Calculated properties

Ti_i in amorphous Al₃O₃N (q = +3, cell-to-cell mean) was studied in r2SCAN+rVV10 on r2SCAN geometries (remark: not checked against measurements; a learned potential made the glass; a lower path may be missing; the glass settles at the lowest site, which raises the barrier), where its migration energy barrier to a distance of 10 Å, referenced to the lowest site equals 3.32 eV.

Within hybrid DFT (HSE06), Pd on In's site in InAlP2 [P-4m2] is found to have a spectral width of the emission at T = 300 K (e⁻ capture, initial q = 0) of 0.25 eV.

gaseous MgCp (name: (cyclopentadienyl)magnesium) was studied in binary-encounter-Bethe (BEB) theory on Hartree-Fock orbitals with an ωB97M-V threshold (remark: this method missed its lab check), where its peak electron-impact TICS equals 14.1 Å².

Within r2SCAN on HSE06 geometries, the Si_B–Va_B pair in hexagonal BN (at the measured lattice, charge -3, spin 1/2, about C1 symmetry, nucleus: N with 3 B at 1.44 to 1.47 Å, 3.27 Å from the atom with the most spin) is found to have a ¹⁴N nuclear quadrupole coupling constant of -0.15 MHz and a Voronoi spin population of the atom of 0.033 electrons.

A neutral Mg atom on Al's site in adsorbate-free AlN(112̄0) (in-plane supercell area of 1.07 nm²) was studied in HSE06-D3(BJ)//r2SCAN+rVV10 (remark: a state is metallic, and so sensitive to the k-mesh; its electronic state is in doubt; its k-points omit Γ, so the gap may be too wide), where its calculated gap of the thin slab with its surface states (with Mg in the third atomic layer) equals 0.39 eV, its highest occupied level of the slab (with Mg in the third atomic layer, relative to vacuum) equals -6.49 eV and its lowest unoccupied level of the slab (with Mg in the third atomic layer, relative to vacuum) equals -6.09 eV.

Within rev-vdW-DF2, the reaction Cu(dmap)2* → Cu(CH3N(CH3)CH2CH(CH2)O)(dmap)* + H* on Al-terminated θ-CuAl2(001) (dmap: 1-dimethylamino-2-propoxide) (remark: this method missed its lab check; a bond is so stretched that an adsorbate may be little more than its pieces) is found to have a barrier height from the adsorbed reactant to the transition state of 1.85 eV.

the gas-phase conversion of ScCl₃ to Sc(CH₃CH₂O)Cl₂ via protonolysis by CH₃CH₂OH with release of HCl was studied in collision-limit rate theory on CCSD(T)//ωB97X-D3(BJ) (remark: the same calculation in ωB97M-V missed its lab check on rates; no saddle was found, and the real rate may be far lower; the pair may be trapped as a complex), where its upper-bound log₁₀[k_∞(100 °C)/(cm³ molec⁻¹ s⁻¹)] equals -10.2, its upper-bound log₁₀[k_∞(200 °C)/(cm³ molec⁻¹ s⁻¹)] equals -10.1, its upper-bound log₁₀[k_∞(300 °C)/(cm³ molec⁻¹ s⁻¹)] equals -10.0 and its upper-bound log₁₀[k_∞(400 °C)/(cm³ molec⁻¹ s⁻¹)] equals -9.9.

Within rev-vdW-DF2, a bilayer of GaSe-type Ga2SSe (S-Ga-Ga-Se from the bottom) in AbbA BaaB stacking (site order: bottom to top, uppercase = anion) (remark: not checked against measurements) is found to have an electrostatic potential of the top vacuum region relative to the bottom one of 492.1 mV, a frequency of the shearing vibration between rigid layers of 13.5 cm⁻¹ and a rigid-layer compressional mode frequency of 27.7 cm⁻¹.

Within HSE06-D3//r2SCAN+rVV10, WCl₅/m-HfO₂(001) (clean surface) (molecular adsorption, coverage 0.95 nm⁻²) (remark: not checked against measurements; the surface is metastable, as it has a lower form; at best metastable, as a reacted form is lower in r2SCAN+rVV10) is found to have an energy of adsorption, negative when adsorption is favorable of -4.09 eV.

Within ωB97M-V//ωB97X-D3(BJ), gaseous VCl3(OSiMe3) (name: trichloro(trimethylsiloxo)vanadium) is found to have a ΔE_relax (cation, neutral geometry → cation geometry) of -0.54 eV and an E(anion//anion) − E(anion//neutral) of -0.72 eV.

Within HISS, Zn substituting for Hf near the a-HfO₂/a-InGa₃Zn₂O₈ interface (interface 2, depth 1.3 Å into a-HfO₂, 6 oxygen neighbors) (remark: one site in one model; shallow levels aren't counted) is found to have an equilibrium charge state for E_F = E_VBM of a-InGa₃Zn₂O₈ of 2 e and an equilibrium defect charge in the n-type limit, E_F = E_C of amorphous InGa₃Zn₂O₈ of -2 e.

the reaction Si2Cl6* → 2 SiCl3* on Si-terminated IrSi(011) (axes b < a < c) precovered with 7.6 Si per nm² (in-plane cell area 1.57 nm²) was studied in rev-vdW-DF2 (remark: this method missed its lab check on clean surfaces' barriers; only an estimate, as no saddle converged), where its barrier height from the adsorbed reactant to the transition state equals 0.98 eV and its E_TS relative to the gas-phase reactant equals 0.41 eV.

Within PBEsol on rescaled r2SCAN geometries, the V_N–Br complex in HfN [#225] (remark: not checked against measurements; the small cell strains the interstitial, raising its energy) is found to have a log10 of the vacancy-to-host-atom ratio at which half of the bromine is trapped at 100 °C of -81.6, a log10 of the vacancy-to-host-atom ratio at which half of the bromine is trapped at 400 °C of -45.0 and a log10 of the vacancy-to-host-atom ratio at which half of the bromine is trapped at 800 °C of -28.0.

Within ωB97X-D3(BJ), Ru(CH₂CHCH₂)₂(cod)(g) + Si₂H₆(g) → RuH(CH₂CHCH₂)(cod)(g) + CH₂CHCH₂SiH₂SiH₃(g) (cod: 1,5-cyclooctadiene) is found to have an entropy of reaction at 298 K and 1 bar of 74.3 J/(mol K) and a zero-point vibrational energy contribution to the heat of reaction of -9.3 kJ/mol.

Within optB88-vdW//rev-vdW-DF2, SiH3N(CH3)2 adsorbed on Si-terminated NbSi2(10-12) precovered with 9.1 Cl per nm² (1.53 nm² cell) (remark: the same calculation in rev-vdW-DF2 missed its lab check on clean surfaces; the surface itself rearranges; an adsorbed state may be short-lived; it may split as it lands; the layer has a lower arrangement that the search missed; the search may have missed a lower arrangement of the layer; may include a further rebuilding of the surface; it binds differently on the clean surface) is found to have a change in adsorption energy relative to the clean surface (positive = weaker binding) of 0.90 eV.

Within DFT (r2SCAN), interstitial Ge near the interface of HfO2/SiO2 on Si0.75Ge0.25(001) strained to Si (1.4 Å into the amorphous SiO2 from interface 4, the lower (001) face of Si0.75Ge0.25 against SiO2, bonded to 3 O at charge +2, bonded to 1 H + 1 O + 2 Si at charge 0, Fermi level at the VBM of Si0.75Ge0.25, against Ge) (remark: one site in one model; not checked against measurements) is found to have an E^f (q = +2) of 2.91 eV.